DFT results

rev-vdW-DF2 predicts that CHNH2 adsorbed on Pt(111) has a shortest bond from adsorbate C to surface Pt of 2.03 Å, a shortest bond from adsorbate N to surface Pt of 2.12 Å, a C-H bond length within the adsorbate of 1.10 Å, a C-N bond length within the adsorbate of 1.47 Å and a N-H bond length within the adsorbate of 1.03 Å.